Computed values

Formula; Symmetry; System; Functional; Work function [eV]
niobium disulfide (NbS2); P42/mnm, no. 136; (001)-oriented surface, slab thickness = 9.9 Å; DFT (PBEsol); 4.94